Simulation summary

According to HSE06 on r2SCAN geometries, an O atom (bonded to 1 In, 1 Ga and 2 Zn; 3.70 Å from the defect) at interstitial H (charge -1; as H on metal; nearest metals Ga at 1.6 Å, Zn at 1.7 Å, Ga at 3.1 Å, Ga at 3.1 Å and Ga at 3.1 Å) in low-density amorphous structure of InGaZnO4 at 5.53 grams per cubic centimetre (remark: such values missed their lab check; a learned potential made the glass; usually not the lowest form at this charge) has a ¹⁷O NMR quadrupolar coupling parameter C_Q of 2.38 MHz.